{"compound": "TaWMo2As4", "space_group": "No. 187", "method": "DFT (PBEsol)", "calculated band-gap energy [eV]": 0.00}